cubic aluminum antimonide (AlSb) [F4̄3m, no. 216], Bi-on-Al substitution, 1 in 27 by DFT (r2SCAN) (remark: doubtful) => substitution energy 1.7 eV
tetragonal Sn₂TiO₄ [P4₂/mbc, no. 135], W-on-Ti substitution, 1 in 4 by optB88-vdW (remark: doubtful) => net spin moment of the cell 0.000 μB
tetragonal Ca₂LaZn₃(101) surface [P4/mmm, no. 123], 10.3 Å film by r²SCAN+SOC => work function 3.0 eV
Ag2ZnIn [I4/mmm] by hybrid DFT (HSE06) (remark: doubtful: it includes the strain energy of another functional's geometry) => energy of formation 0.0 eV per atom